Calculated properties

Calculations on a (100) slab of RuCoNiAl (thickness ≈ 7 Å, Pt substituted for the outermost Al) with DFT-HSE06 yield a density of states within about 0.2 eV of the Fermi level of 0.271 states/eV per atom, a spin polarisation near the Fermi level of -21.27 % and a largest spin moment on one atom of 2.243 μB.
Calculations on W₃RuIr₂ (No. 123) with optB86b-vdW (remark: doubtful: it includes the strain energy of another functional's geometry) yield an energy of formation of -0.17 eV per atom.
Calculations on a neutral Al vacancy (site 3 of 4) in NbMoCoAl9 (P312) (36-atom cell, from the pure elements) with MS0 (remark: doubtful: it includes the strain energy of another functional's geometry) yield a defect formation energy of 1.26 eV.
With EAM (force field), we obtain for Ta₅W₄Cu (No. 123) a bulk modulus of 206 GPa.
In experiments on SrSnO3 (orthorhombic, Pnma), the density is 6.56 g/cm³ (powder, X-ray density). With DFT-HSE06, we obtain for SrSnO₃ (strontium stannate) (No. 63) a lattice constant a of 3.181 Å, a lattice constant b of 10.78 Å, a lattice constant c of 7.686 Å, a density of 6.406 g/cm³, a mean distance to the nearest neighbour of 2.162 Å and a shortest distance between two atoms of 2.051 Å.
Calculations on WMo4S10 (Cm) with HSE06+D3(BJ) (remark: doubtful: it includes the strain energy of another functional's geometry) yield an energy of formation of -1.05 eV per atom.
With DFT-r2SCAN, we obtain for Ag substituting for Rh in LaRhSn2 (R-3m) (1 in 8) a lattice constant a of 4.511 Å, a lattice constant c of 16.89 Å, a mean distance from the doped site to its 6 nearest neighbours of 2.825 Å and a change in volume per atom of 0.945 %.
Calculations on the Nb₃Pd₂ (101) surface (No. 139) (film thickness 11.0 Å) with SevenNet-l3i5 (machine-learned potential) yield a surface energy of 1.80 J/m².
Calculations on the Rb₂Au₂SeTe (010) surface (No. 38) (film thickness 7.0 Å) with DFT-HSE06 (remark: doubtful: the cells may differ in a second way, such as a distortion that only some of them made, so their differences needn't come from the stated change) yield a calculated smallest direct gap of 2.603 eV.
With N12-SX, we obtain for the Zn₂AlNO₂ (100) surface (No. 36) (film thickness 14.2 Å) an electron affinity of 2.70 eV.
With DFT-PBEsol, we obtain for Ti₂NbRu₆Al₃ (No. 164) an energy of formation of -0.71 eV per atom.
Calculations on Ba₂NF (No. 166) with OFR2 (remark: doubtful: it includes the strain energy of another functional's geometry) yield an energy of formation of -1.88 eV per atom.
With BEEF-vdW, we obtain for ZrMn₆AlIn₄Sn (No. 187) a density of states within about 0.4 eV of the Fermi level of 1.007 states/eV per atom, a spin polarisation near the Fermi level of -38.26 % and a largest spin moment on one atom of 2.912 μB.
With DFT-PBEsol, we obtain for a neutral Lu interstitial in LuPt2Si2 (P4/nmm) (30-atom cell, from the pure elements) a defect formation energy of 3.14 eV.
With DFT-PBEsol, we obtain for the (010) surface of Y5HfN6 (C2/m) (5.1 Å film) a density of states within about 0.2 eV of the Fermi level of 0.253 states/eV per atom.
Calculations on the Ti₃Zn₂O (001) surface (No. 213) (film thickness 5.1 Å) with HISS yield a density of states within about 0.2 eV of the Fermi level of 0.385 states/eV per atom.
With BEEF-vdW, we obtain for Ti₂MnFe (No. 225) a density of states within about 0.2 eV of the Fermi level of 0.722 states/eV per atom, a mean Fermi velocity of 3.790 10⁵ m/s, a spin polarisation near the Fermi level of -42.03 % and a largest spin moment on one atom of 0.486 μB.
As measured, In0.25Ga0.75As (alloy, F-43m) has a band gap of 1.18 eV (film, strained on GaAs, optical measurement). Calculations on silicon incorporated on the gallium sublattice (site 2 of 2) in famatinite InGa₃As₄ (on 1 of 12 sublattice sites) with DFT-HSE06 yield a calculated widest gap near the Fermi level of 0.851 eV and a calculated gap between filled and empty levels of 0.000 eV.
Calculations on a neutral Mg vacancy (12-fold site) in SrMg8Zn4 (C2/m) (26-atom cell, from the pure elements) with DFT-r2SCAN yield a defect formation energy of 1.08 eV.
With WC, we obtain for a (110) slab of BaGa₂Al₄ (thickness: approx. 9 Å, indexing: ordered cell, substitution: In for outermost Ga) (remark: doubtful) a density of states within about 0.2 eV of the Fermi level of 0.376 states/eV per atom.
Calculations on Hg4SSeTe2 (I-42m) with DFT-HSE06 yield a calculated gap between filled and empty levels of 0.000 eV.
With PBEsol+DMFT, we obtain for TiNi₇ (No. 225) a largest lasting moment of a d shell in the paramagnet of 0.263 μB and a largest instantaneous moment of a d shell of 1.612 μB.
With M06-HF, we obtain for SnSi₇C₈ (No. 5) a calculated widest gap near the Fermi level of 7.130 eV and a calculated gap between filled and empty levels of 7.130 eV.
Calculations on a neutral Al-on-Au antisite in AuAlS2 (P2/c) (32-atom cell, from the pure elements) with DFT-r2SCAN yield a defect formation energy of 0.65 eV.
Calculations on zinc incorporated on the antimony sublattice (site 1 of 3) in BiSb₃S₆ (No. 11) (on 1 of 12 sublattice sites) with DFT-r2SCAN yield a lattice constant a of 11.49 Å, a lattice constant b of 3.882 Å, a lattice constant c of 12.07 Å, a mean distance from the doped site to its 3 nearest neighbours of 2.392 Å and a change in volume per atom of 0.376 %.
Calculations on lanthanum incorporated on the yttrium sublattice in Y₂AuIn₈ (No. 65) (on 1 of 6 sublattice sites) with WC yield a density of states within about 0.4 eV of the Fermi level of 0.423 states/eV per atom.
With DFT-PBEsol, we obtain for the SrCd₂Ge₂ (100) surface (No. 139) (film thickness 6.7 Å) a density of states within about 0.2 eV of the Fermi level of 0.480 states/eV per atom.
With DFT-r2SCAN, we obtain for Sr₂Rh₅Sb₄ (No. 69) a density of states within about 0.4 eV of the Fermi level of 0.523 states/eV per atom.
With DFT-HSE06, we obtain for the In₃AlN₃P (010) surface (No. 8) (film thickness 7.1 Å) a calculated smallest direct gap of 1.255 eV.
With DFT-PBEsol, we obtain for iridium incorporated on the chromium sublattice in cubic Laves phase NbCr₂ (on 1 of 16 sublattice sites) a substitution energy of -0.79 eV.
With DFT-r2SCAN, we obtain for the Sc₂Ge (100) surface (No. 129) (film thickness 10.1 Å) a work function of 3.24 eV.
With DFT-PBEsol, we obtain for the IrNi₃ (110) surface (No. 123) (film thickness 7.3 Å) a net moment of 0.43 μB per atom.